Simulation summary

According to r2SCAN, a Zn atom (bonded to 4 O; 3.22 Å from the defect) at interstitial H (charge -1; as a hydroxyl; nearest metals Zn at 2.4 Å, In at 2.6 Å, In at 2.6 Å, In at 2.9 Å and Zn at 3.2 Å) in InGaZnO$_4$ (amorphous, low density, 4.75 g/cm³) (remark: not checked against measurements; a learned potential made the glass; it may ionize in a larger cell; metals trap two of the electrons, and in HSE06 such forms are almost never as stable as charge +1; without the cell's charged background, about 0.2 eV higher per unit of positive charge; with the core hole its sign may differ) has a Zn 1s XPS binding energy shift (initial-state approximation) referenced to the mean of all Zn sites in the defect-free film of -0.48 eV and a defect-induced initial-state shift in the Zn 1s binding energy of the same atom of -0.32 eV. At the r2SCAN level, Ga on Si's site in alpha-quartz SiO2 (P3221) (charge -1, atom: Si with 4 O at 1.58 to 1.63 Å, 3.1 Å from the defect) shows a Si Bader charge q (ground state) of 3.25 e and a Si Bader charge variation ΔQ with respect to the perfect lattice of -0.01 e.